DFT results

We ran DFT (r2SCAN) on lead at the Σ7 (321)[-111] symmetric tilt grain boundary in fcc gold (Au substitutional site, 2.6 Å off the boundary plane, 1 solute/0.95 nm²) (remark: this method missed its lab check) and found that its energy change on moving the solute from a substitutional site in bulk Au to the segregation site is -0.29 eV.